Simulation summary

HSE06 on r²SCAN+rVV10 geometries gives polar o-Hf0.75Zr0.25O2 with 3.12% of the cations replaced by Sr and 1.56% of the O sites left vacant as compensation (stress-free, one quasi-random Hf23Zr8SrO63 cell, uniform polarization reversal with oxygen crossing the cation planes, through Pbcm) (remark: not checked against measurements) an activation barrier for ferroelectric switching of 181.7 meV per formula unit. r²SCAN-D4/SMD//B3LYP-D4 gives the aqueous oxidation of the Si-Si bond of SiH(OH)-Si on an edge of a ten-atom cage cut from silicon and capped with H, as on a (100) face (a cluster model of silicon) by peracetic acid with HF (3 further explicit waters, etchant at 1 mol/L, its parts already together, multistep oxidation) (remark: this method missed its lab check; the change with temperature is unreliable) a lg(k/s⁻¹) per bond from Eyring theory at 80 °C and c(preassociated etchant) = 1 mol/L of 2.3. r²SCAN+rVV10 predicts that the Cr(001)/P4mm-BaTiO3(001)/Cr(001) junction in short circuit (16 cation planes thick, ending in TiO2 below and BaO above, bcc Cr strained to fit the film, abrupt single-domain model, polarized away from the top interface, planes counted from the interface that the polarization points away from) (remark: not checked against measurements) has an average cation Bader charge in cation layer 1 of 1.45 e, an average cation Bader charge in cation layer 2 of 2.19 e, an average cation Bader charge in cation layer 3 of 1.56 e, an average cation Bader charge in cation layer 4 of 2.24 e, an average cation Bader charge in cation layer 5 of 1.56 e and an average cation Bader charge in cation layer 6 of 2.27 e. DFT-HSE06 predicts that a defect pair of C-site B and Si-site Sc in 4H-carborundum (4H polytype, charge -1, spin 1/2, on the hexagonal site of C and the quasi-cubic site of Si, about Cs symmetry, nucleus: Si with 4 C at 1.88 to 1.89 Å, 3.28 Å from the atom with the most spin) has a Voronoi spin population of the atom of 0.002 electrons and a PAW-sphere s spin population of the atom of 0.001 electrons. DFT-HSE06 gives Cd-site Pd in zincblende cadmium monosulfide (space group F-43m, No. 216) (remark: less sure for a partly filled d or f shell; a charge may not be stable) a (+2/+1) defect level above the top of the valence band of 0.27 eV, a (+2/+1) defect level below the bottom of the conduction band of 1.83 eV, a (+1/0) defect level above the top of the valence band of 0.50 eV and a donor ionization energy (+1/0) of 1.61 eV. DFT-PBEsol gives tetragonal tungsten silicide (WSi2) (space group I4/mmm, No. 139) (C11b structure, in tension along [111], other stresses relaxed) (remark: not checked against measurements; in r2SCAN an instability sets in before the peak) a critical engineering strain ε_c at peak tensile stress of 17.5 %. DD-r²SCAN gives Sn-site Zn in cassiterite (tin(IV) oxide) (net spin 2 μB at charge 0 and 1 μB at charge -1) (remark: the same atoms are lower as another defect) an acceptor ionization energy (0/-1) of 1.68 eV and a (0/-1) defect level below the bottom of the conduction band of 2.31 eV. HSE06 on r²SCAN geometries predicts that a Zn atom (bonded to 4 O; 3.96 Å from the defect) (the higher in coupling of 2 such) at an O vacancy holding one H (charge +1; as H on metal; the missing O was bonded to 3 Ga; nearest metals Ga at 1.9 Å, Ga at 2.4 Å, Ga at 2.8 Å, Zn at 2.9 Å and Zn at 3.4 Å) in amorphous gallium-zinc oxide (1:1 Ga:Zn) (remark: such values missed their lab check; a learned potential made the glass; the sign means little, as η is near 1) has a nuclear quadrupole coupling constant C_Q of ⁶⁷Zn of -13.4 MHz. DFT-HSE06 gives a defect pair of Ga-site Ca and the O vacancy in beta-gallium sesquioxide (charge 0, spin 1/2, on the O site with 3 Ga at a mean 1.91 Å and the Ga site with 6 O at a mean 2.00 Å, about C1 symmetry, nucleus: O with 3 Ga at 1.85 to 1.97 Å, 3.28 Å from the atom with the most spin) (remark: this charge is never the stable one) a p-orbital spin population in the atom's PAW sphere of 0.009 electrons. DFT-PBEsol gives the band of the in-plane vibration of H bonded to three Mo (mixed with the up-and-down vibration of H bonded to three Mo; the higher in wavenumber of 2 such; one mode per cell) at the reacting site after the step Et* → CH2=CH2* + H* (earlier: Et is adsorbed alone) on Mo(110) (clean) (1.1 nm² cell) (remark: not checked against measurements; the product may have lower forms) an infrared intensity per cell for polarization perpendicular to the surface of 0.0 km/mol. HISS predicts that a •N≡Ga3 dangling bond with the N replaced by S, near the interface of Si3N4 on polar-face GaN (1.0 Å into the GaN from interface 2, the N face, (000-1), of GaN against Si3N4) (remark: one site in one model; a metastable level in HSE06; the carrier is trapped on other atoms nearby; the same calculation in HSE06 missed its lab check) has a thermodynamic charge-state transition energy (+1/0) from the valence band top of GaN of 1.25 eV. DFT-r2SCAN gives Te_Si at a 60-degree perfect dislocation in cubic elemental silicon (Si) (space group Fd-3m, No. 227) (Burgers vector 1/2⟨110⟩, line along ⟨110⟩, glide plane (111), core structure: glide set, with a 5/7 ring and its core atoms paired along the line, one defect per 15.4 Å of line) (remark: this method missed its lab check) a dislocation binding energy of the defect with charge +2, positive if attractive of 0.55 eV, a dislocation binding energy of the defect with charge +1, positive if attractive of 0.99 eV and a dislocation binding energy of the defect with charge 0, positive if attractive of 1.29 eV. LAK on r²SCAN geometries gives an O atom (bonded to 3 Ga at 1.86 to 1.99 Å) in amorphous In-Ga-Zn oxide (In:Ga:Zn = 1:4:1) (defect-free, quenched sample 7) (remark: such values missed their lab check; a learned potential made the glass) a ¹⁷O quadrupolar coupling constant C_Q of 5.50 MHz. r²SCAN+rVV10 on rev-vdW-DF2 geometries predicts that an ordered monolayer of the amine C6H7N (R-NH2 → RNH2*, R = phenyl) on uncovered (110) surface of TiO2 with the rutile structure (5.23 molecules per nm², 2 per cell) (remark: not checked against measurements; sensitive to the slab's thickness; not every molecule is bonded to the surface) has a grafting energy per molecule from the vapour onto the ungrafted surface (favourable when negative) of -1.19 eV. PBEsol ΔSCF on r²SCAN geometries predicts that a defect pair of O-site N and Zr-site Nb in monoclinic zirconium(IV) oxide (space group P21/c, No. 14) (charge 0, on the O site with 4 Zr at 2.15 to 2.27 Å, atom: N with 1 Nb at 1.95 Å and 3 Zr at 2.20 to 2.32 Å, part of the defect) (remark: such values missed their lab check) has a N 1s core-level shift with respect to N_O in the -1 charge state of 0.61 eV. rev-vdW-DF2 predicts that the reaction CN* → C* + N* on Si-terminated HfSi(210) (axes b < c < a) (remark: the surface itself rearranges) has a stretched C-N bond length in the TS geometry (bond breaking) of 1.95 angstrom, a magnitude of the imaginary frequency at the transition state in the rigid-slab approximation of 256 cm^-1, a Bader charge on the adsorbate in the transition state (net) of -3.18 e and a ZPE correction to E_a,fwd of -0.06 eV. PBEsol on HSE06 geometries predicts that a defect pair of O-site C and Hf-site Mg in baddeleyite-type hafnium(IV) oxide (charge +1, spin 1/2, on the O site with 3 Hf at a mean 2.08 Å, about C1 symmetry, nucleus: Hf with 6 O at 2.03 to 2.23 Å and 1 C at 2.40 Å, 2.4 Å from the atom with the most spin) has a Voronoi spin population of the atom of 0.050 electrons. HSE06//r²SCAN+rVV10 predicts that the removal of one surface atom as GeF2(g) on mixed H/F-terminated Ge(111), made from the one-H-per-top-Ge-atom surface by replacing 7.2 H per nm² with F (1.25 nm² cell) (remark: not checked against measurements; an upper bound) has an energy of removal at the most favourable site found, using surface ligands where any are needed of 2.83 eV. HISS gives a defect pair of Si-site As and O-site C in alpha-quartz silicon(IV) oxide (space group P3221, No. 154) (net spin 1 μB at charge +2 and 0 μB at charge +1) (remark: it has rearranged away from the named sites; the same atoms are lower as another defect; this method missed its lab check) a (+2/+1) defect level above the top of the valence band of 1.49 eV and a (+2/+1) defect level below the bottom of the conduction band of 7.48 eV. DD-PBE0 predicts that the F_O defect in a-In-Ga-Zn-O with a cation ratio of In:Ga:Zn = 1:3:6 (at an O site originally bonded to Ga at 1.93 Å, Zn at 1.96 Å, Zn at 1.99 Å, Zn at 2.05 Å, Fermi level at the conduction band minimum, against ½F2 and ½O2) (remark: a learned potential made the glass; not checked against measurements; one site in one model; includes a lasting rearrangement of the glass) has a ΔE_f (charge +1) of -0.44 eV. r²SCAN+rVV10 predicts that a wurtzite-type AlN(0001) capacitor with O-terminated RuO2(101) electrodes at zero bias (8 cation planes thick, rutile RuO2 strained to fit the film, single domain, polarized from bottom to top, with one N vacancy in the outermost layer at the bottom interface, one per 50 Å², neutral cell, planes counted from the interface that the polarization points away from) (remark: not checked against measurements; an electrode reconstructed; the defect may be spread over several sites) has a local cation–anion polar displacement normal to the interface at cation plane 7 of 0.57 angstrom and a local cation–anion polar displacement normal to the interface at cation plane 8 of 0.57 angstrom. DFT-HSE06 predicts that Al-site B in cubic ordered In0.25Al0.75P (space group P-43m, No. 215) (an ordered alloy) has an only stable charge state of 0.00 e. LAK on r²SCAN geometries gives BP (F-43m) with Ge on 6.25% of the B sites (2.7×10²¹ cm⁻³) (periodic array of neutral dopants, at the undoped r2SCAN lattice, no spin-orbit coupling) (remark: not checked against measurements) a valence-band shift ΔE_v relative to the undoped crystal, aligned at the host cores of -0.042 eV, a remaining spectral weight at the top of the valence band of 97 %, a Ge character at the top of the valence band of 4.2 %, a CBM energy of the doped crystal relative to the pristine CBM, after alignment at the host cores of -0.243 eV, a spectral weight retained by the conduction band edge of 91 % and a Ge contribution to the conduction band minimum of 8.5 %. HISS gives Au on In's site in bixbyite In2O3 (space group Ia-3) (on the In site with 6 O neighbours at a mean 2.18 Å, net spin 1 μB at charge +1 and 0 μB at charge 0, in a metastable form at charge 0) (remark: one charge is never the lowest (negative U); the host also self-traps holes; such values missed their lab check) a vertical emission energy for recombination of a valence band hole with the defect in charge state 0 of 0.64 eV and a vertical optical transition energy for hole ionization at q = +1 of 3.26 eV.